Simulation summary

[r2SCAN+U+rVV10 shifted to the HSE06 gap] NH4NiPO4·6H2O (Pmn21): refractive index n (λ → ∞) = 1.52, high-frequency relative permittivity = 2.31, index of refraction at 589 nm = 1.53, double refraction at long wavelengths = 0.008, birefringence Δn at 589 nm = 0.008, Abbe no. = 79; vs experiment: refractive index = 1.534 (at 589 nm, greatest principal value)
[r2SCAN shifted to the HSE06 gap] Hf2ON2 (P1): refractive index n (λ → ∞) = 2.47, high-frequency relative permittivity = 6.12, index of refraction at 589 nm = 2.57, double refraction at long wavelengths = 0.016, birefringence Δn at 589 nm = 0.018, Abbe no. = 21
[r2SCAN+U shifted to the HSE06 gap] MnCr2SnO6 (R3, No. 146): refractive index n (λ → ∞) = 2.15, high-frequency relative permittivity = 4.63, index of refraction at 589 nm = 2.22, double refraction at long wavelengths = 0.019, birefringence Δn at 589 nm = 0.016, Abbe no. = 21
[r2SCAN shifted to the HSE06 gap + spin-orbit coupling] Fr3IBr2 (P-3m1, No. 164): refractive index n (λ → ∞) = 1.69, high-frequency relative permittivity = 2.84, index of refraction at 589 nm = 1.72, double refraction at long wavelengths = 0.003, birefringence Δn at 589 nm = 0.004, Abbe no. = 30